1. N vacancy close to the GaN(1-100)/SiO2 interface, in the GaN, 0.6 Å away from interface 2, site bonded to 3 gallium and 1 silicon atoms: HISS (remark: one site in one model; shallow levels aren't counted; the defect moves or rebonds away from this site; includes a wider rearrangement of the stack) stable charge with the Fermi level at the VBM of GaN 3 e, stable charge with the Fermi level at the CBM of GaN -1 e
2. interstitial H near the Al2O3/GaN(0001) interface, N-face (000-1) GaN against Al2O3, interface 2, 5.1 Å into the GaN, neighbours 1 N (charge +1) or 3 Ga (charge -1): HSE06 (remark: one site in one model; shallow levels aren't counted) stable charge with the Fermi level at the VBM of GaN 1 e, stable charge with the Fermi level at the CBM of GaN -1 e
3. near-interface V_N in a pseudomorphic Al0.25Ga0.75N/GaN(0001) heterostructure, interface 1: Ga-polar GaN(0001) in contact with Al0.25Ga0.75N, site 3.5 Å into Al0.25Ga0.75N with 1 Al and 3 Ga neighbours: TASK (remark: one site in one model; shallow levels aren't counted) stable charge with the Fermi level at the VBM of GaN 3 e, stable charge with the Fermi level at the CBM of GaN -1 e